Calculated properties

A (100) slab of Zr2MoN3 (zirconium molybdenum nitride) [C2/m] (5.7 Å thick film) was studied in r²SCAN, where its mean distance to the closest neighbouring atom equals 2.101 Å, its separation of the film's two opposite outermost atomic planes equals 4.012 Å and its shortest interatomic distance d_min equals 1.939 Å.
The (10-10) surface of KSrBi [P63/mmc] (5.1 Å film) was studied in r²SCAN, where its mean distance to the closest neighbouring atom equals 3.408 Å, its separation of the film's two opposite outermost atomic planes equals 3.643 Å and its shortest interatomic distance d_min equals 3.280 Å.
A (010) slab of Mg-Pd-Zn compound Mg2Pd3Zn4 [C2/m] (3.9 Å thick film) was studied in r²SCAN, where its mean distance to the closest neighbouring atom equals 2.569 Å, its separation of the film's two opposite outermost atomic planes equals 2.796 Å and its shortest interatomic distance d_min equals 2.548 Å.
A (110) slab of In3Se2S2 [C2/m] (7.4 Å thick film) was studied in r²SCAN, where its mean distance to the closest neighbouring atom equals 2.588 Å, its separation of the film's two opposite outermost atomic planes equals 6.392 Å and its shortest interatomic distance d_min equals 2.513 Å.